DFT results

Task: estimate the PBEsol on HSE06 geometries result for a Be atom occupying a Si lattice site (Be$_{\mathrm{Si}}$) in 3C-SiC (F$\bar{4}$3m, #216) (3C polytype, charge -1, spin 1/2, about C3v symmetry, nucleus: Si with 4 C at 1.86 to 1.90 Å, 4.87 Å from the atom with the most spin, mean of 3 alike).
Answer: spin density integrated over the atom's Voronoi cell 0.009 electrons

Task: estimate the r2SCAN result for a N interstitial neighboring a Zr atom occupying an Al lattice site (N$_{\mathrm{i}}$–Zr$_{\mathrm{Al}}$) in wurtzite AlN (P6$_3$mc, #186) (charge -2, Cs symmetry, atom: the defect's N, with 5 Al, 1 Zr and 3 N as neighbours).
Answer: single-atom spring constant k$_{max}$ along the stiffest direction with all other atoms clamped 31.7 eV/Å², on-site force constant along the intermediate principal axis (all other atoms fixed) 22.8 eV/Å² and self-force constant along the softest principal axis with the rest of the lattice frozen 17.3 eV/Å²

Q: What does r2SCAN+rVV10 give for polar orthorhombic (Pca2_1) HfO$_2$, La on 3.12% of cation sites, Y on 3.12% of cation sites, compensating O vacancies on 1.56% of O sites (fully relaxed, single Hf$_{30}$LaYO$_{63}$ SQS)?
A: The average AIM (Bader) charge of La is 2.12 e, the average AIM (Bader) charge of Hf is 2.73 e, the average AIM (Bader) charge of Y is 2.25 e and the average AIM (Bader) charge of O is -1.37 e.

Task: estimate the rev-vdW-DF2 result for an adatom of fluorine on the Mo$_3$Si(110) surface terminated by silicon atoms (fluorine overlayer of 4.4 atoms/nm² (3 per cell), most loosely bound atom at its most stable binding site, others left adsorbed).
Answer: height of F relative to the top atomic plane of the clean surface 1.74 Å, nearest F–Si separation 1.64 Å, shortest distance from this fluorine atom to another fluorine atom of the layer 3.68 Å and atoms-in-molecules (AIM) charge of fluorine -0.84 e

Q: What does ωB97X-D3(BJ) give for the transition state of the gas-phase ligand exchange Ni(acac)2 + SiH(CH3)3 → NiH(acac) + Si(CH3)3(OC(CH3)(CHC(CH3)(O))) (triplet path; acac: acetylacetonate)?
A: The r_Ni–O (breaking bond) is 2.05 Å, the Ni–O Mayer BO (bond being broken) is 0.60, the r_Si–H (breaking bond) is 1.72 Å, the Si–H Mayer BO (bond being broken) is 0.50, the Ni···H separation in the nascent bond is 1.64 Å and the BO_Mayer(Ni–H) of the forming bond is 0.49.

Q: What does r2SCAN+rVV10 give for the band of the symmetric N-C stretch of CH3 bonded to N (2 modes per cell) at the reacting site after the step O-H* + HfCp(NMe2)3 → O-Hf(C5H5)(NMe2)2* + HNMe2 on (101) surface of α-cristobalite SiO$_2$ with 4.9 Q³ silanols/nm² (1.6 nm² surface cell) (remark: such values missed their lab check in r2SCAN+rVV10; the product may have lower forms)?
A: The min. harmonic freq. in the band is 938 cm-1, the ν̃_harm of the band's highest-wavenumber component is 963 cm-1, the harmonic wavenumber ν̃ probed by a surface-normal electric field is 938 cm-1 and the harmonic IR band position for light polarized parallel to the surface is 948 cm-1.

Q: What does transition-state theory on PBE0-D3(BJ)//ωB97M-V give for the gas-phase reaction Ir(iPr-amd)(chd) + NH3 → Ir(NH2)(chd) + HiPr-amd (chd: 1,3-cyclohexadiene, iPr-amd: N,N'-diisopropylacetamidinato) (remark: not checked against measurements; the saddle lies below the separated products; the barrier from the reactants' complex may be much higher)?
A: The log10(k$_{obs}$/s⁻¹) under pseudo-first-order conditions, 100 Pa co-reactant, 200 °C is -1.3, the log10(k$_{obs}$/s⁻¹) under pseudo-first-order conditions, 100 Pa co-reactant, 300 °C is -0.7 and the log10(k$_{obs}$/s⁻¹) under pseudo-first-order conditions, 100 Pa co-reactant, 400 °C is -0.3.

Task: estimate the r2SCAN result for a Zn atom (bonded to 4 O; 3.95 Å from the defect) at interstitial H (charge -1; as a hydroxyl; nearest metals In at 2.6 Å, In at 2.6 Å, Ga at 2.7 Å, Ga at 2.8 Å and Ga at 3.0 Å) in amorphous indium gallium zinc oxide with an atomic ratio of In:Ga:Zn = 1:2:1 (remark: such values missed their lab check; a learned potential made the glass; metals trap two of the electrons, and in HSE06 such forms are almost never as stable as charge +1; includes a lasting rearrangement of the glass).
Answer: nuclear quadrupole coupling constant C_Q of ⁶⁷Zn 39.8 MHz and asymmetry parameter η of the electric field gradient tensor 0.28

Q: What does r2SCAN+rVV10 on r2SCAN geometries give for an added Ni atom in a-ZrO$_2$ (averaged over the lowest-energy site in each cell) (remark: not checked against measurements; a learned potential made the glass)?
A: The triple donor level (3+/2+) above E$_v$ is 0.52 eV, the double donor level (2+/+) above E$_v$ is 2.61 eV and the donor level (+/0) above E$_v$ is 3.13 eV.

Q: What does transition-state theory on r2SCAN+rVV10 with PBEsol's prefactor give for a single O adatom on W(211) (remark: this method missed its lab check on barriers; the program warned about an electronic state; the slab's magnetism may be an artefact)?
A: The jump rate per path along the easiest diffusion direction at 25 °C is 4.6e-05 s⁻¹, the jump rate per path along the easiest diffusion direction at 100 °C is 0.14 s⁻¹, the jump rate per path along the easiest diffusion direction at 250 °C is 1400 s⁻¹ and the jump rate per path along the easiest diffusion direction at 400 °C is 220000 s⁻¹.

Task: estimate the LAK on r2SCAN geometries result for an O atom (bonded to 1 Ga and 3 Zn; 2.73 Å from the defect) at interstitial H (charge -1; as H on metal; nearest metals Zn at 1.6 Å, Zn at 1.7 Å, Zn at 2.3 Å, Zn at 2.5 Å and Ga at 2.9 Å) in amorphous Ga-Zn oxide (Ga:Zn = 1:2) (remark: such values missed their lab check; a learned potential made the glass; usually not the lowest form at this charge).
Answer: ¹⁷O quadrupolar coupling constant C_Q -2.71 MHz

Q: What does PW6B95-D3(BJ)//ωB97X-D3(BJ) give for the gas-phase ligand exchange Rh(hfac)(CO)$_2$ + AlH(CH$_3$)$_2$ → RhH(CO)$_2$ + Al(hfac)(CH$_3$)$_2$ (hfac: hexafluoroacetylacetonate) (remark: not checked against measurements)?
A: The Δ$_r$H(298 K) is -93.6 kJ mol⁻¹.

Task: estimate the r2SCAN+rVV10 result for vacancy-compensated Ba-doped Pca2₁ HfO$_2$, Ba on 6.25% of cation sites and vacancies on 3.12% of O sites ((111) thin film under +2% biaxial strain, one quasirandom Hf$_{30}$Ba$_2$O$_{62}$ supercell).
Answer: average AIM (Bader) charge of Ba 1.54 e, average AIM (Bader) charge of Hf 2.72 e and average AIM (Bader) charge of O -1.37 e

Q: What does r2SCAN give for a Nb atom occupying a Si lattice site (Nb$_{\mathrm{Si}}$) in rhodium silicide RhSi (Pnma, #62) (remark: not checked against measurements)?
A: The heat of solution of niobium (references: bulk Nb and bulk Si) is 2.35 eV.

Q: What does PBEsol give for a Pb atom occupying a Zn lattice site (Pb$_{\mathrm{Zn}}$) in zinc indium gallium oxide ZnInGaO$_4$ (R3m, #160) (ordered structure, +2 charge state) (remark: its small supercell probably lowers the symmetry)?
A: The distance between Pb and its 2 nearest O neighbours is 2.08 Å, the Pb–O bond-stretching force constant (2 nearest O neighbours) is 11.6 eV/Å², the Pb–O distance (3rd to 4th nearest O atoms) is 2.09 Å, the Pb–O stretching force constant for the 3rd to 4th nearest O atoms is 11.3 eV/Å², the d(Pb–O) for the 5th nearest O atom is 2.35 Å and the Pb–O stretching force constant for the 5th nearest O atom is 1.9 eV/Å².

Q: What does PBEsol on r2SCAN geometries give for the recoil ejection of NH3 from the surface of β-Si$_3$N$_4$(0001) with 6.0 NH$_2$ and 6.0 NH per nm², after adding 1.3 HF per nm² (kick to the intact NH$_3$ along the outward normal, no covalent anchoring, N sitting 0.64 Å lower than the highest atom, cell area 1.50 nm², 0 K) (remark: not checked against measurements)?
A: The frozen-geometry removal energy E$_{rem}$ of neutral NH$_3$ is 0.44 eV.